{"formula": "tetragonal TlGaBi2", "sg": "P4/mmm", "xc": "PBEsol", "lattice constant a [Å]": 4.714, "lattice constant c [Å]": 5.000, "density [g/cm³]": 10.34, "mean distance to the nearest neighbour [Å]": 3.333, "shortest distance from Bi to its first shell of neighbours [Å]": 3.333, "longest distance from Bi to its first shell of neighbours [Å]": 3.436}
{"formula": "cubic Li3Cd", "sg": "Fm-3m", "xc": "LDA (VWN)", "density of states within about 0.2 eV of the Fermi level [states/eV per atom]": 0.455, "mean Fermi velocity [10⁵ m/s]": 7.699}
{"formula": "tetragonal NbP", "sg": "I41md", "xc": "RPBE", "lowest optical phonon at the zone centre (negative if imaginary) [cm⁻¹]": 176.9}
{"formula": "GaTe", "case": "freestanding sheet, +2.4% biaxial strain in its plane", "xc": "PET-OMat-S+D3(BJ) (machine-learned potential)", "energy relative to the unstrained cell [meV/atom]": 9.184, "mean in-plane stress, positive in tension [N/m]": 1.599}